Q: What does one-shot HSE06 on r²SCAN+rVV10 orbitals and geometries give for a free-standing (100) film of 6 cation layers cut from polar orthorhombic (Pca21) HfO2 (polar axis c, 1×2 cell, bare, doped with 2 Y for Hf and 1 O vacancy per 51 Å² cell, dopants in the second cation layer) (remark: not checked against measurements)?
A: The dopant formation energy with bixbyite Y2O3 as source and monoclinic HfO2 as sink is 0.539 eV per Y.

Q: What does PBEsol on r²SCAN+rVV10 geometries give for a free-standing ZrO2 slab (parent phase: tetragonal P42/nmc, orientation: (101), cation layers: 6) (orientation referred to a 3.6 Å × 3.6 Å × 5.2 Å cell, uncovered faces, each 45 Å² cell containing 2 Y in place of central-layer Zr plus 1 O vacancy) (remark: not checked against measurements; the doped film is only metastable)?
A: The dopant formation energy with bixbyite Y2O3 as source and monoclinic ZrO2 as sink is -0.169 eV per Y and the vacuum-level step change abs(ΔE_vac(doped) − ΔE_vac(undoped)) is 0.05 eV.

Task: estimate the one-shot HSE06 on r²SCAN+rVV10 orbitals and geometries result for a free-standing (0001)-cut membrane of corundum-structured Al2O3 (R-3c) comprising 7 cationic layers (indexed on a 4.8 × 4.8 × 13.0 Å cell, 2×2 cell, bare, doped with 1 Y for Al per 78 Å² cell, dopants in the middle layers) (remark: not checked against measurements).
Answer: solution energy (taking up bixbyite Y2O3 and giving off corundum) 2.642 eV per Y